Within ωB97M-V//ωB97X-D3(BJ), gaseous SO2 (name: sulfur dioxide) is found to have an O(2p) character of the hole left by vertical ionisation of 66 %, a S(3s) character of the hole left by vertical ionisation of 17 %, a S(3p) character of the hole left by vertical ionisation of 10 %, a fraction of the vertically ionized orbital outside the occupied free-atom shells of 7 % and an RMS radius of the orbital vacated by vertical ionization of 1.5 Å.
Within CCSD(T)//ωB97X-D3(BJ), gaseous AsOF3 (name: trifluorooxoarsenic) (remark: not checked against measurements) is found to have a VIE of 13.02 eV, an IP_ad of 12.21 eV, a vertical electron affinity EA_v of 0.32 eV, an EA_adiab of 1.84 eV and an anion VDE of 4.07 eV.
acetic acid adsorbed on bare amorphous InGaZnO4 (associative (non-dissociative) adsorption at 0.86 nm⁻²) was studied in rev-vdW-DF2//r2SCAN+rVV10 (remark: not checked against measurements; one small patch, and a learned potential made the glass; at best metastable, as a reacted form is lower in r2SCAN+rVV10), where its adsorption energy (negative if bound) equals -1.51 eV.
Interstitial S in Mo (space group Im-3m) (most stable site, S next to 6 Mo) was studied in r²SCAN (remark: rough, from a coarse k-mesh), where its V_rel equals 18.4 Å³.
Within r2SCAN+rVV10, Ca adatom on porous free-standing graphene lacking one six-atom ring, with 6 in-plane O atoms taking the place of the rim atoms (at its adsorption site) is found to have an atoms-in-molecules (AIM) charge on Ca of 1.14 e and a distance of closest approach between Ca and O atoms of 2.79 Å.
gaseous Hf(OEt) (name: ethoxohafnium) was studied in binary-encounter-Bethe (BEB) theory on Hartree-Fock orbitals with an ωB97M-V threshold (remark: not checked against measurements; its ionization threshold is unsure; Hartree-Fock's electronic state may differ from DFT's), where its peak value of the total electron ionisation cross-section Q_ion equals 12.9 Å² and its electron energy at the ionization cross section maximum equals 64 eV.
Within PBEsol ΔSCF on r2SCAN+rVV10 geometries, an O atom (in H2HfO2; bonded to H and Hf; one of 2 alike) of the adsorbed product of the step O-H* + O-Hf(OH)3* → (O)2Hf(OH)2* + H2O (earlier: HfCl4 binds at O-H and loses Cl as HCl, then H2O replaces the grafted group's Cl with OH, releasing HCl (three times)) on amorphous SiO2 with 4.1 OH per nm² (coverage 0.69 per nm²) (remark: its lab check passed, but had no case like this; one small patch, and a learned potential made the glass; the surface is metastable, as it has a lower form; the product may have lower forms) is found to have a binding energy E_b of the oxygen 1s level with respect to the vacuum level of the surface without adsorbates (calibrated to one measured line) of 537.97 eV and an O 1s binding energy shift relative to the substrate peak of -0.19 eV.
Within RPBE, an interstitial fluorine atom at the commensurate interface between tetragonal WSi2(110) and the Ta-terminated (0001) surface of WC-type TaN (one solute atom per 0.71 nm², with TaN strained 3.1% and 2.3% to fit a 4:9 surface-cell match at 0.2° rotation) (remark: the same calculation in r2SCAN missed its lab check; an idealized interface, with no sites tried inside the TaN; the conductor would break within itself first) is found to have a Rice-Wang change in cleavage work per impurity atom (negative when embrittling), impurity left on the WSi2 side of the cleaved interface of -2.86 eV.